Computed values

[DFT-r2SCAN] YZr4O9 (space group P1), (001) surface, ending in YO over O, Zr and 2 O: work function = 3.1 eV
[DFT-r2SCAN] Sc3InS (space group Pnma), (100) surface, ending in Sc over In: surface energy = 1.4 J m⁻²
[DD-RSH-CAM] sphalerite ZnTe, Zn self-interstitial: zero-phonon transition energy for electron capture by the q = +2 defect = 1.41 eV, reorganization energy for electron capture by the q = +2 defect = 0.36 eV, E_em (radiative e⁻ capture, initial charge +2) = 1.05 eV, full width at half maximum of the emission band at 300 K for electron capture at charge +2 = 0.32 eV
[DFT-r2SCAN] Mn5SiB2(001) (space group No. 140), top layer a half-occupied layer of Si, then 2 Mn: surface energy = 2.1 J m⁻²
[r²SCAN+rVV10 with HSE06 band edges] In4As3P (space group P-43m), Sn on In's site, in the growth that favours it most: formation energy for E_F in the middle of the band gap = -0.21 eV
[r²SCAN+rVV10 with HSE06 band edges] SrLaSbTe (space group R3m), Li on Sr's site, in the growth that favours it most: formation energy for E_F in the middle of the band gap = 0.87 eV
[r²SCAN with HSE06 band edges] CdSiAsP (space group No. 9), In at the Cd position, in the growth that favours it most: formation energy for E_F in the middle of the band gap = 0.38 eV
[DFT-r2SCAN] Zr6ON(10-11) (space group No. 155), top layer Zr, then N, Zr and Zr and, on the other side, top layer Zr, then O: mean surface energy γ = 1.98 J m⁻², directionally averaged mean tensile surface stress f = 1.9 N/m
[r²SCAN+rVV10 with HSE06 band edges] Mg2TeSe (space group Cm), interstitial H, in the growth that favours it most: defect formation energy at the valence band maximum (q = +1) = 0.68 eV, defect formation energy at the valence band maximum (q = -1) = 3.21 eV
[DFT-r2SCAN] CdBeS2(010) (space group No. 26), top layer S, then Be, from the bulk band edges: ionization energy = 6.6 eV
[DFT-HSE06] diamond cubic Si (space group Fd-3m), Zn on Si's site next to interstitial Li: binding energy E_b (energy released on pairing) for (Zn_Si-Li_i) (q = 0) from Zn_Si (q = -1) + Li_i (q = +1) = 0.77 eV, binding energy E_b (energy released on pairing) for (Zn_Si-Li_i) (q = -1) from Zn_Si (q = -2) + Li_i (q = +1) = 1.16 eV
[r²SCAN+rVV10] NaZr2AsTe2(10-11) (space group No. 166), top layer Te, then Zr and As: work function = 5.0 eV